Formula & Case & Method & Minimum B–Ir separation [Å] & Boron solute charge by Bader partitioning [e] & Expansion normal to the boundary relative to the clean boundary [Å] \\
\hline
B solutes at the symmetric Σ11 (113)[1$\bar{1}$0] tilt boundary in fcc Ir & interstitial, 1.17 solute atoms/nm² & r²SCAN & 2.12 & 0.32 & 0.04 \\